DFT results

SrZnO2 (strontium zinc oxide) (R-3m, #166), nitrogen substituting for oxygen (N_O), 1 in 14 / AM05 / net spin moment of the cell 1 μB / largest spin moment on one atom 0.734 μB
K2CuVS4 (Fddd, #70), arsenic substituting for sulfur (As_S), 1 in 16 / r²SCAN / net spin moment of the cell 1 μB / largest spin moment on one atom 0.305 μB
L12 CrPt3, antimony substituting for chromium (Sb_Cr), 1 in 8 / HSE (remark: doubtful) / net spin moment of the cell 24.21 μB
SrBi2O4 (C2/m), Ca substituting for Bi (site 2 of 2), 1 in 8 / r²SCAN+D3(BJ) / net spin moment of the cell 1 μB / largest spin moment on one atom 0.314 μB
1T-hafnium disulfide (P-3m1, #164), germanium substituting for sulfur (Ge_S), 5.56% Ge / LDA (remark: doubtful) / net spin moment of the cell 0.133 μB / largest spin moment on one atom 0.032 μB
IrAlF6 (R-3, #148), neutral missing iridium atom (V_Ir), 32-atom cell / r²SCAN+D3(BJ) / net spin moment of the cell 3 μB / largest spin moment on one atom 0.544 μB
Sr6ZrO8 (Fm-3m, #225), phosphorus substituting for oxygen (P_O) (6-fold site), 6.25% P / LDA+SOC / net spin moment of the cell 0.998 μB / largest spin moment on one atom 0.300 μB / largest orbital moment on one atom, in size 0.001 μB
SrReO3 (C2/m), Nb substituting for Re, 1 in 6 / r²SCAN+D3(BJ)-ATM / net spin moment of the cell 2 μB / largest spin moment on one atom 0.645 μB
Li2TiO3 (lithium metatitanate) (C2/c, #15), neutral missing oxygen atom (V_O) (site 1 of 2), 36-atom cell / LAK (remark: doubtful) / net spin moment of the cell 0.403 μB / largest spin moment on one atom 0.166 μB
zinc blende beryllium sulfide (F-43m, #216), cobalt substituting for beryllium (Co_Be), 1 in 27 / r²SCAN+rVV10 / net spin moment of the cell 3 μB / largest spin moment on one atom 2.365 μB
NaBa3BiO6 (R-3c), F substituting for O, 1 in 24 / LDA / net spin moment of the cell 0.999 μB / largest spin moment on one atom 0.173 μB
scheelite-type UGeO4, neutral missing germanium atom (V_Ge), 24-atom cell / GGA-PBEsol / net spin moment of the cell 3.999 μB / largest spin moment on one atom 1.128 μB